MgTaN2 [No. 194] by r2SCAN (remark: the magnetic order is undecided) → largest atomic magnetic moment 0.25 Bohr magnetons, magnetic polarization J 0.20 T, abs(P(EF)) 61 %, energetic preference for ferromagnetism over the lowest-lying alternative ordering 0.0 meV per magnetic atom
FeIn2Te4 [Cm] by r2SCAN (remark: the magnetic order is undecided) → largest atomic magnetic moment 3.36 Bohr magnetons, magnetic polarization J 0.06 T, energetic preference for ferromagnetism over the lowest-lying alternative ordering -109 meV per magnetic atom
CoMnF6 [P-1] by r2SCAN+U → largest atomic magnetic moment 3.32 Bohr magnetons, magnetic polarization J 0.27 T, energetic preference for ferromagnetism over the lowest-lying alternative ordering -58 meV per magnetic atom
LiNbFe2P2 [No. 129] by r2SCAN → largest atomic magnetic moment 2.50 Bohr magnetons, magnetic polarization J 0.00 T, abs(P(EF)) 0.00 %, energetic preference for ferromagnetism over the lowest-lying alternative ordering -32.9 meV per magnetic atom